Calculated properties

elementary step CH₃NC(CH₃)(O)NCH₃* → Me-amd* + O* on Ru(10-11) (Me-amd = N,N'-dimethylacetamidinate), Me-amd: N,N'-dimethylacetamidinate | harmonic transition-state theory on rev-vdW-DF2 (remark: this method missed its lab check on barriers) | lg(k_fwd/s⁻¹) at 200 °C: 9.1 | lg(k_fwd/s⁻¹) at 300 °C: 9.8 | lg(k_fwd/s⁻¹) at 400 °C: 10.3 | log10(k_rev/s⁻¹) at 300 °C, per site at unit coverages: -2.0
dissociation of adsorbed CH₂CHC(O)CHCHCCH into adsorbed CHCHC(O)CHCHCCH and H on Mo(110) | harmonic transition-state theory on optB88-vdW//rev-vdW-DF2 (remark: the same calculation in rev-vdW-DF2 missed its lab check on barriers) | lg(k_fwd/s⁻¹) at 200 °C: 7.2 | lg(k_fwd/s⁻¹) at 300 °C: 8.2 | lg(k_fwd/s⁻¹) at 400 °C: 8.9 | log10(k_rev/s⁻¹) at 300 °C, per site at unit coverages: 2.6 | log10 of the reactive sticking coefficient at 300 °C: 0.0
reaction Rh(cod)(Cp)* + O* → Rh(cyclo[CH2CH2CHCHCH2CHCHCH])(Cp)* + OH* on Rh(111), cod: 1,5-cyclooctadiene | harmonic transition-state theory on optB88-vdW//rev-vdW-DF2 (remark: the same calculation in rev-vdW-DF2 missed its lab check on barriers; DFT didn't follow the whole path) | common logarithm of the rate constant of the forward reaction in s⁻¹ per site, at 200 °C and unit coverages: 0.2 | common logarithm of the rate constant of the forward reaction in s⁻¹ per site, at 300 °C and unit coverages: 2.4 | common logarithm of the rate constant of the forward reaction in s⁻¹ per site, at 400 °C and unit coverages: 4.0